With r2SCAN+SOC, we obtain for TiMoRu<sub>2</sub> (space group P4/mmm) (remark: doubtful: it includes the strain energy of another functional's geometry) a formation energy of -0.31 eV/atom.
With PBE, we obtain for Mo<sub>6</sub>IrPt (space group Pm-3) (remark: doubtful: it includes the strain energy of another functional's geometry) a formation energy of -0.08 eV/atom.
Calculations on RuCoAl<sub>2</sub> (space group Fm-3m) with MACE-MPA-0 (machine-learned potential) yield a formation energy of -0.65 eV/atom.
Calculations on SbNbTe<sub>4</sub> (space group Cmmm) with PET-OMAD-S (machine-learned potential) yield a formation energy of 0.04 eV/atom.
Calculations on a two-dimensional crystal of ScSbSeTe<sub>2</sub> with WC yield a formation energy of -0.71 eV/atom.
With SevenNet-0+D3(BJ) (machine-learned potential), we obtain for Sn<sub>3</sub>SSe<sub>5</sub> (space group P3m1) a formation energy of -0.43 eV/atom.
Calculations on Cr<sub>5</sub>MnSb<sub>3</sub> (space group Imm2) with PBE yield a formation energy of 0.31 eV/atom.
Calculations on ScLuS<sub>3</sub> (space group R-3c) with MACE-MPA-0 (machine-learned potential) yield a formation energy of -1.71 eV/atom.